First-principles data

[r2SCAN] NiSb3 [Im-3]: ΔHf = -0.13 eV/atom
[r2SCAN] Ce2NBr [R-3m]: ΔHf = -1.64 eV/atom
[r2SCAN] Li2Sc2B2TeO10 [P21/c]: ΔHf = -2.60 eV/atom
[r2SCAN+rVV10] BaTi5O11 [P21/c]: ΔHf = -3.43 eV/atom
[r2SCAN] USn2 [Cmmm]: ΔHf = -0.32 eV/atom
[r2SCAN] Ta2CrRe [Fm-3m]: ΔHf = -0.24 eV/atom
[r2SCAN+rVV10] Ba2Sr6Ni [Fm-3m]: ΔHf = 0.02 eV/atom
[r2SCAN+rVV10] YBiMgSe4 [P2/m]: ΔHf = -1.30 eV/atom
[HSE06+D3] Ga3AlSb4 [P-43m]: ΔHf = -0.18 eV/atom
[r2SCAN] ilmenite-type ZnSiO3: ΔHf = -2.38 eV/atom [experiment: ZnSiO3 (phase not stated): formation enthalpy -1263 kJ/mol (298 K)]
[r2SCAN] Sc2Hf3N4 [R-3m]: ΔHf = -1.83 eV/atom
[r2SCAN] PbTi2O6 [C2/m]: ΔHf = -2.52 eV/atom
[r2SCAN+rVV10] HoAuTeS [P3m1]: ΔHf = -1.15 eV/atom
[r2SCAN] HfRh2Sn2 [Pmmn]: ΔHf = -0.69 eV/atom
[r2SCAN] MnCo2Al8 [Cmmm], no spin: ΔHf = -0.12 eV/atom
[r2SCAN+rVV10] InNbO3 [R-3]: ΔHf = -2.32 eV/atom
[PBEsol] CaNiBN [P4/nmm]: ΔHf = -0.94 eV/atom
[HSE06] BaSiF6 [R-3m]: ΔHf = -3.71 eV/atom [experiment: formation enthalpy -2894 kJ/mol (298 K)]
[r2SCAN+rVV10] Ba8AuSb5 [I-4]: ΔHf = -1.26 eV/atom
[r2SCAN] Rb2Ca6Si4O15 [P2/c]: ΔHf = -3.13 eV/atom
[r2SCAN] HoTl [Pm-3m]: ΔHf = -0.43 eV/atom
[HSEsol] Cd2Zn2Te3Se [C2]: ΔHf = -0.61 eV/atom
[r2SCAN+rVV10] Cu2HgSnTe2Se2 [C2]: ΔHf = -0.23 eV/atom
[r2SCAN+U] NaMn2O4 [P-1]: ΔHf = -1.98 eV/atom
[r2SCAN] Ti3NbIr2 [Cmmm]: ΔHf = -0.74 eV/atom
[r2SCAN] Li3TcN3 [P21/c]: ΔHf = -0.58 eV/atom
[r2SCAN] BiInTeO6 [P-31c]: ΔHf = -1.42 eV/atom
[r2SCAN] Ta4Nb2Fe7 [R-3m]: ΔHf = -0.07 eV/atom
[r2SCAN] double perovskite Sr2CaIrO6: ΔHf = -2.37 eV/atom
[r2SCAN] ZrGe2O6 [C2/c]: ΔHf = -2.40 eV/atom
[r2SCAN] ScAl3N4 [Cm]: ΔHf = -1.61 eV/atom
[r2SCAN+rVV10] InSnBr3 [R3c]: ΔHf = -0.76 eV/atom